Computed values

When O substituting for Se in 2H-TaSe2 (P63/mmc) (1 in 16) is calculated with r²SCAN+D3(BJ), the energy of substitution is -2.13 eV.
When U<sub>2</sub>Ni<sub>2</sub>Sn (P4/mbm, #127) is calculated with DFT (PBEsol), the DOS near E<sub>F</sub> (about ±0.2 eV) is 1.687 states/eV per atom, the spin polarisation in the vicinity of the Fermi level is 53.30 % and the maximum spin magnetic moment on a single atom is 0.719 μ_B.
When the V<sub>P</sub> (q = 0) defect (next to 2 Ga and 2 In) in InGa<sub>2</sub>P<sub>2</sub>Sb (Cm, #8) (36 atoms per supercell) is calculated with hybrid DFT (HSE06), the calculated largest energy gap near the Fermi level is 0.481 eV and the calculated E<sub>LUMO</sub> − E<sub>HOMO</sub> is 0.000 eV.
When Sc<sub>2</sub>VAsO<sub>8</sub> (I-4m2, #119) is calculated with hybrid DFT (HSE06), the calculated E<sub>g</sub> is 4.88 eV.
We ran DFT (r2SCAN) on a (10-10)-oriented NiAgCu<sub>4</sub> surface (P-3m1, #164) (d<sub>slab</sub> = 9.0 Å) (remark: doubtful: two programs disagree under PBEsol) and found that its maximum spin magnetic moment on a single atom is 0.619 μ_B.
We ran DFT (r2SCAN) on the As<sub>Se</sub> defect (site 2 of 2) in MgZnSe<sub>2</sub> (Pmc2<sub>1</sub>, #26) (substituted fraction x = 1/16) and found that its unit cell dimension a is 4.050 Å, its b lattice parameter is 7.187 Å, its lattice parameter c is 6.752 Å, its average bond length at the dopant site (4 nearest neighbors) is 2.532 Å and its relative change in mean atomic volume is 0.195 %.
When the F<sub>N</sub> defect in B1 indium(III) nitride (25% F doping) is calculated with hybrid DFT (HSE06), the calculated E<sub>LUMO</sub> − E<sub>HOMO</sub> is 0.000 eV.
When the Cu<sub>Ni</sub> defect in Co<sub>2</sub>NiB (C2, #5) (substituted fraction x = 1/8) is calculated with DFT (PBEsol), the unit cell dimension a is 11.83 Å, the b lattice parameter is 4.099 Å, the lattice parameter c is 8.368 Å, the average bond length at the dopant site (13 nearest neighbors) is 2.409 Å and the relative change in mean atomic volume is 0.315 %.
We ran DFT (r2SCAN) on a (110)-oriented GaSn<sub>2</sub>Bi surface (I-42d, #122) (d<sub>slab</sub> = 9.1 Å) (remark: doubtful: it includes the strain energy of another functional's geometry) and found that its specific surface energy is 0.55 J m-2.
We ran DFT (r2SCAN) on the (100) surface of SrAuZnSi2 (I-4m2) (4.3 Å film) and found that its DOS near E<sub>F</sub> (about ±0.2 eV) is 0.296 states/eV per atom.
When oxygen at the nitrogen position (O_{N}) (site 2 of 2) in Ta2WCN2 (No. 1) (site fraction 1/12) is calculated with DFT-LDA, the DOS near E<sub>F</sub> (about ±0.4 eV) is 0.212 states/eV per atom.
When Mg6InAl (P4/mmm) is calculated with BLYP, the DOS near E<sub>F</sub> (about ±0.4 eV) is 0.415 states/eV per atom.